Simulation summary

indium (space group R-3m), (10-11) surface plane, 14.4-Å-thick slab by r2SCAN+D3(BJ) (remark: doubtful: it includes the strain energy of another functional's geometry) => surface energy per unit area 0.50 J m-2 [lab value: In (I4/mmm): mean surface energy = 0.63 J/m² (generally measured just below the melting point)]
Al₅Cu₂Ni₂Pt (space group P3m1), (11-20) surface plane, 6.0-Å-thick slab by LDA => surface energy per unit area 1.71 J m-2
GeNiPt (space group Pmmn), (100) surface plane, 4.2-Å-thick slab by MACE-MPA-0 (machine-learned potential) => surface energy per unit area 1.21 J m-2
MgSn2O3 (space group P21/m), (010) surface, 8.0 Å film by MACE-MPA-0 (machine-learned potential) => surface energy per unit area 0.52 J m-2
zincblende indium bismuthide, (110) surface plane, 14.5-Å-thick slab by WC => surface energy per unit area 0.35 J m-2
ordered Cd₀.₇₅Hg₀.₂₅Se₀.₂₅Te₀.₇₅ (space group R3m), (11-20) surface plane, 11.3-Å-thick slab by GGA-PBE (remark: doubtful: it includes the strain energy of another functional's geometry) => surface energy per unit area 0.23 J m-2
AsHg₂I (space group R3m), (11-20) surface plane, 4.5-Å-thick slab by LDA => surface energy per unit area 0.16 J m-2
φ-AgIn2 (space group I4/mcm), (101) surface, 10.8 Å film by PW91 (remark: doubtful: it includes the strain energy of another functional's geometry) => surface energy per unit area 0.45 J m-2
Al5GaN6 (space group P31m), (10-10) surface, 9.4 Å film by GGA-PBEsol => surface energy per unit area 2.40 J m-2
β-cobalt aluminide, (110) surface plane, 6.0-Å-thick slab by LDA (remark: doubtful: it includes the strain energy of another functional's geometry) => surface energy per unit area 2.74 J m-2
niobium nitride (space group I4₁md), (110) surface plane, 5.1-Å-thick slab by MACE-MPA-0+D3(BJ) (machine-learned potential) => surface energy per unit area 3.42 J m-2
Ag₂AsPbSr₂ (space group P-6m2), (11-20) surface plane, 4.7-Å-thick slab by PBE+D3(BJ) => surface energy per unit area 0.85 J m-2
TaNbN2 (space group P-6m2), (11-20) surface, 5.8 Å film by vdW-DF-cx (remark: doubtful: it includes the strain energy of another functional's geometry) => surface energy per unit area 3.66 J m-2
iron(III) niobate (space group Cmmm), (100) surface plane, 9.8-Å-thick slab by MACE-MPA-0 (machine-learned potential) (remark: not the ground state) => surface energy per unit area 1.30 J m-2
monteponite (cadmium oxide), (001) surface plane, 14.1-Å-thick slab by SevenNet-0 (machine-learned potential) => surface energy per unit area 0.51 J m-2 [lab value: CdO (Fm-3m): mean surface energy = 0.5 J/m² (rough surface enthalpy from heat of dissolution of powder, heat of solution calorimetry)]
manganese antimonide (space group P6₃/mmc), (11-20) surface plane, 8.0-Å-thick slab by GGA-PBEsol => surface energy per unit area 1.15 J m-2
alpha-quartz GeO2 (space group P3221), (0001) surface, 9.5 Å film by GGA-PBEsol => surface energy per unit area 0.67 J m-2
AlCoGaRu (space group P4mm), (110) surface plane, 4.2-Å-thick slab by SevenNet-0 (machine-learned potential) => surface energy per unit area 1.84 J m-2
ordered Ga₀.₅Al₀.₅N (space group R3m), (11-20) surface plane, 4.7-Å-thick slab by PET-OMat-S (machine-learned potential) => surface energy per unit area 2.06 J m-2
Al₂CS (space group R3m), (11-20) surface plane, 13.8-Å-thick slab by PBE+D2 (remark: doubtful: it includes the strain energy of another functional's geometry) => surface energy per unit area 1.40 J m-2
beta-magnesium pyrophosphate, (110) surface plane, 15.0-Å-thick slab by MACE-MPA-0 (machine-learned potential) => surface energy per unit area 0.47 J m-2
orthorhombic Cu2GeSe3 (space group Imm2), (010) surface, 5.9 Å film by LDA (remark: doubtful: it includes the strain energy of another functional's geometry) => surface energy per unit area 0.45 J m-2
LaNiSi (space group I4₁md), (110) surface plane, 7.4-Å-thick slab by GGA-PBE => surface energy per unit area 1.12 J m-2
ordered Cd₀.₅Hg₀.₅S (space group P3m1), (11-20) surface plane, 8.3-Å-thick slab by Stillinger-Weber (force field) => surface energy per unit area 0.79 J m-2
NiPt (space group R-3m), (11-20) surface plane, 6.7-Å-thick slab by GGA-PBEsol (remark: doubtful: it includes the strain energy of another functional's geometry) => surface energy per unit area 2.71 J m-2
Ti3Pt2NiGe3 (space group I-4m2), (100) surface, 8.3 Å film by r²SCAN (remark: doubtful: it includes the strain energy of another functional's geometry) => surface energy per unit area 2.15 J m-2
TiAl2 (space group Cmmm), (100) surface, 5.9 Å film by LDA (remark: doubtful: it includes the strain energy of another functional's geometry) => surface energy per unit area 2.01 J m-2
ThFe2CSi (space group Cmcm), (100) surface, 5.8 Å film by r2SCAN+rVV10 (remark: doubtful: it includes the strain energy of another functional's geometry) => surface energy per unit area 2.53 J m-2
InO₄ScZn (space group R3m), (11-20) surface plane, 5.1-Å-thick slab by GGA-PBEsol => surface energy per unit area 1.18 J m-2
Heusler Co₂MnSi, (110) surface plane, 5.9-Å-thick slab by GGA-PBEsol => surface energy per unit area 2.49 J m-2
hcp silver, (11-20) surface plane, 4.4-Å-thick slab by EAM (force field) => surface energy per unit area 0.76 J m-2 [lab value: Ag (Fm-3m): mean surface energy = 1.14 J/m² (crystal-vapour)]
CsCd4As3 (space group R-3m), (11-20) surface, 6.7 Å film by r²SCAN => surface energy per unit area 0.43 J m-2